Simulation summary

monoclinic tungstic oxide in #14, +1.5% equibiaxial strain in (010)
functional: GGA-PBEsol
calculated bandgap: 1.26 eV
experiment: WO3 (P21/c): band gap 2.6 eV (n-type)